DFT results

BaCeO3 (Imma), electrons by HSE06 + SOC (remark: The electrons are so heavy that they may hop rather than move in bands, which the calculation assumes) -> Seebeck coefficient S at T = 900 K and doping concentration 1e+18 cm⁻³ -890 μV K⁻¹, Seebeck coefficient S at T = 900 K and doping concentration 1e+19 cm⁻³ -692 μV K⁻¹, Seebeck coefficient S at T = 900 K and doping concentration 1e+20 cm⁻³ -493 μV K⁻¹, Seebeck coefficient S at T = 900 K and doping concentration 1e+21 cm⁻³ -295 μV K⁻¹
Ta2NiSe7 (C2/m), holes by HSE06 + SOC -> Seebeck coefficient S at T = 900 K and doping concentration 1e+18 cm⁻³ -1 μV K⁻¹, Seebeck coefficient S at T = 900 K and doping concentration 1e+19 cm⁻³ 0 μV K⁻¹
Bi3SbTe6 (R-3m), holes by r2SCAN + SOC (remark: The undoped crystal's own electrons and holes change the coefficient by 10 μV/K or more up to 10¹⁹ per cm³ at 300 K, up to 10²⁰ at 600 K and up to 10²⁰ at 900 K, and the second set's often at heavier doping and lower temperature too. Those values hang on the gap, and on giving electrons and holes the same relaxation time. r2SCAN usually makes a gap too narrow. HSE06 gives these bands a gap of 0.12 eV) -> Seebeck coefficient S at T = 900 K and doping concentration 1e+18 cm⁻³ 14 μV K⁻¹
ThSiO4 (P2_1/c), n-type carriers by HSE06 + SOC (remark: The electrons are so heavy that they may hop rather than move in bands, which the calculation assumes) -> Seebeck coefficient S at T = 900 K and doping concentration 1e+18 cm⁻³ -853 μV K⁻¹, Seebeck coefficient S at T = 900 K and doping concentration 1e+19 cm⁻³ -655 μV K⁻¹, Seebeck coefficient S at T = 900 K and doping concentration 1e+20 cm⁻³ -456 μV K⁻¹, Seebeck coefficient S at T = 900 K and doping concentration 1e+21 cm⁻³ -258 μV K⁻¹
WGe2 (Pnma), holes by r2SCAN + SOC (remark: The undoped crystal's own electrons and holes change the coefficient by 10 μV/K or more up to 10²¹ per cm³ at 300 K, up to 10²¹ at 600 K and up to 10²¹ at 900 K, and the second set's often at heavier doping and lower temperature too. Those values hang on the overlap, and on giving electrons and holes the same relaxation time. HSE06 gives these bands no gap) -> Seebeck coefficient S at T = 900 K and doping concentration 1e+18 cm⁻³ 5 μV K⁻¹
AgIn3As2S2 (P-4m2), holes by r2SCAN + SOC (remark: The undoped crystal's own electrons and holes change the coefficient by 10 μV/K or more up to 10¹⁸ per cm³ at 300 K, up to 10¹⁹ at 600 K and up to 10²⁰ at 900 K, and the second set's often at heavier doping and lower temperature too. Those values, of which some even have their sign reversed, hang on the gap, and on giving electrons and holes the same relaxation time. r2SCAN usually makes a gap too narrow. HSE06 gives these bands a gap of 0.66 eV) -> Seebeck coefficient S at T = 900 K and doping concentration 1e+19 cm⁻³ 2 μV K⁻¹
Ba3YB9O18 (P6_3/m), n-type carriers by r2SCAN + SOC -> Seebeck coefficient S at T = 900 K and doping concentration 1e+21 cm⁻³ -29 μV K⁻¹
InS (P-6m2), holes by HSE06 + SOC -> Seebeck coefficient S at T = 900 K and doping concentration 1e+21 cm⁻³ 68 μV K⁻¹
Ba(OH)Br·2H2O (P4/nmm), holes by HSE06 + SOC -> Seebeck coefficient S at T = 900 K and doping concentration 1e+18 cm⁻³ 790 μV K⁻¹, Seebeck coefficient S at T = 900 K and doping concentration 1e+19 cm⁻³ 592 μV K⁻¹, Seebeck coefficient S at T = 900 K and doping concentration 1e+20 cm⁻³ 394 μV K⁻¹, Seebeck coefficient S at T = 900 K and doping concentration 1e+21 cm⁻³ 197 μV K⁻¹
tetradymite-type Sb2Te2Se (R-3m), holes by HSE06 + SOC -> Seebeck coefficient S at T = 900 K and doping concentration 1e+18 cm⁻³ 25 μV K⁻¹
Sr2Ca2Bi2S (I4/mmm), holes by HSE06 + SOC -> Seebeck coefficient S at T = 900 K and doping concentration 1e+18 cm⁻³ 452 μV K⁻¹, Seebeck coefficient S at T = 900 K and doping concentration 1e+19 cm⁻³ 347 μV K⁻¹, Seebeck coefficient S at T = 900 K and doping concentration 1e+20 cm⁻³ 176 μV K⁻¹
ZnS (P3m1), holes by r2SCAN + SOC -> Seebeck coefficient S at T = 900 K and doping concentration 1e+18 cm⁻³ 732 μV K⁻¹, Seebeck coefficient S at T = 900 K and doping concentration 1e+19 cm⁻³ 534 μV K⁻¹, Seebeck coefficient S at T = 900 K and doping concentration 1e+20 cm⁻³ 337 μV K⁻¹, Seebeck coefficient S at T = 900 K and doping concentration 1e+21 cm⁻³ 156 μV K⁻¹
Cs2Pd3S4 (Fmmm), holes by HSE06 + SOC -> Seebeck coefficient S at T = 900 K and doping concentration 1e+18 cm⁻³ 767 μV K⁻¹, Seebeck coefficient S at T = 900 K and doping concentration 1e+19 cm⁻³ 568 μV K⁻¹, Seebeck coefficient S at T = 900 K and doping concentration 1e+20 cm⁻³ 370 μV K⁻¹, Seebeck coefficient S at T = 900 K and doping concentration 1e+21 cm⁻³ 170 μV K⁻¹
6H-Ba4Ta2O9 (P6_3/m), n-type carriers by r2SCAN + SOC -> Seebeck coefficient S at T = 900 K and doping concentration 1e+18 cm⁻³ -740 μV K⁻¹, Seebeck coefficient S at T = 900 K and doping concentration 1e+19 cm⁻³ -542 μV K⁻¹, Seebeck coefficient S at T = 900 K and doping concentration 1e+20 cm⁻³ -344 μV K⁻¹, Seebeck coefficient S at T = 900 K and doping concentration 1e+21 cm⁻³ -153 μV K⁻¹
Ag2MgO4 (I4_1/a), holes by HSE06 + SOC -> Seebeck coefficient S at T = 900 K and doping concentration 1e+18 cm⁻³ 890 μV K⁻¹, Seebeck coefficient S at T = 900 K and doping concentration 1e+19 cm⁻³ 692 μV K⁻¹, Seebeck coefficient S at T = 900 K and doping concentration 1e+20 cm⁻³ 494 μV K⁻¹, Seebeck coefficient S at T = 900 K and doping concentration 1e+21 cm⁻³ 299 μV K⁻¹
TlF3 (Pnma), holes by HSE06 + SOC (remark: The holes are so heavy that they may hop rather than move in bands, which the calculation assumes) -> Seebeck coefficient S at T = 900 K and doping concentration 1e+18 cm⁻³ 936 μV K⁻¹, Seebeck coefficient S at T = 900 K and doping concentration 1e+19 cm⁻³ 738 μV K⁻¹, Seebeck coefficient S at T = 900 K and doping concentration 1e+20 cm⁻³ 539 μV K⁻¹, Seebeck coefficient S at T = 900 K and doping concentration 1e+21 cm⁻³ 341 μV K⁻¹
V2MoO8 (C2/m), holes by HSE06 + SOC -> Seebeck coefficient S at T = 900 K and doping concentration 1e+18 cm⁻³ -303 μV K⁻¹, Seebeck coefficient S at T = 900 K and doping concentration 1e+19 cm⁻³ 419 μV K⁻¹, Seebeck coefficient S at T = 900 K and doping concentration 1e+20 cm⁻³ 423 μV K⁻¹, Seebeck coefficient S at T = 900 K and doping concentration 1e+21 cm⁻³ 229 μV K⁻¹
Ti2Pt2InSb (I-42d), n-type carriers by HSE06 + SOC -> Seebeck coefficient S at T = 900 K and doping concentration 1e+18 cm⁻³ -646 μV K⁻¹, Seebeck coefficient S at T = 900 K and doping concentration 1e+19 cm⁻³ -573 μV K⁻¹, Seebeck coefficient S at T = 900 K and doping concentration 1e+20 cm⁻³ -377 μV K⁻¹, Seebeck coefficient S at T = 900 K and doping concentration 1e+21 cm⁻³ -188 μV K⁻¹
tetragonal PdO, n-type carriers by HSE06 + SOC -> Seebeck coefficient S at T = 900 K and doping concentration 1e+18 cm⁻³ -240 μV K⁻¹, Seebeck coefficient S at T = 900 K and doping concentration 1e+19 cm⁻³ -471 μV K⁻¹, Seebeck coefficient S at T = 900 K and doping concentration 1e+20 cm⁻³ -289 μV K⁻¹, Seebeck coefficient S at T = 900 K and doping concentration 1e+21 cm⁻³ -117 μV K⁻¹
tetradymite (Bi2Te2S), n-type carriers by HSE06 + SOC -> Seebeck coefficient S at T = 900 K and doping concentration 1e+18 cm⁻³ -59 μV K⁻¹
Sr6P3N (R-3), holes by r2SCAN + SOC (remark: The undoped crystal's own electrons and holes change the coefficient by 10 μV/K or more up to 10¹⁸ per cm³ at 900 K, and the second set's often at heavier doping and lower temperature too. Those values hang on the gap, and on giving electrons and holes the same relaxation time. r2SCAN usually makes a gap too narrow; The holes are so heavy that they may hop rather than move in bands, which the calculation assumes) -> Seebeck coefficient S at T = 900 K and doping concentration 1e+18 cm⁻³ 167 μV K⁻¹
C3H5LiO2 (P2_1/c), holes by HSE06 + SOC (remark: The holes are so heavy that they may hop rather than move in bands, which the calculation assumes) -> Seebeck coefficient S at T = 900 K and doping concentration 1e+18 cm⁻³ 921 μV K⁻¹, Seebeck coefficient S at T = 900 K and doping concentration 1e+19 cm⁻³ 723 μV K⁻¹, Seebeck coefficient S at T = 900 K and doping concentration 1e+20 cm⁻³ 524 μV K⁻¹, Seebeck coefficient S at T = 900 K and doping concentration 1e+21 cm⁻³ 325 μV K⁻¹
Sb4Se3 (R-3m), holes by r2SCAN + SOC (remark: The undoped crystal's own electrons and holes change the coefficient by 10 μV/K or more up to 10²⁰ per cm³ at 300 K, up to 10²⁰ at 600 K and up to 10²⁰ at 900 K, and the second set's often at heavier doping and lower temperature too. Those values, of which some even have their sign reversed, hang on the overlap, and on giving electrons and holes the same relaxation time. r2SCAN can close a real gap. HSE06 gives these bands no gap) -> Seebeck coefficient S at T = 900 K and doping concentration 1e+18 cm⁻³ -7 μV K⁻¹, Seebeck coefficient S at T = 900 K and doping concentration 1e+19 cm⁻³ -6 μV K⁻¹, Seebeck coefficient S at T = 900 K and doping concentration 1e+20 cm⁻³ 0 μV K⁻¹
CaBiSbO6 (P-31c), n-type carriers by r2SCAN + SOC -> Seebeck coefficient S at T = 900 K and doping concentration 1e+21 cm⁻³ -48 μV K⁻¹